an O vacancy with added 2 F near the interface of orthorhombic HfO2(100) on amorphous SiO2, 0.3 Å into the orthorhombic HfO2 from interface 1 / r2SCAN (remark: one site in one model; shallow levels aren't counted) / thermodynamically stable charge state at E_F = E_VBM of orthorhombic HfO2 2 e / thermodynamically stable charge state at E_F = E_CBM of orthorhombic HfO2 0.00 e